r2SCAN predicts that AlSiCN [P3m1] (+2.4% (0001) biaxial strain) has an average volume per atom of 10.8 A^3/atom.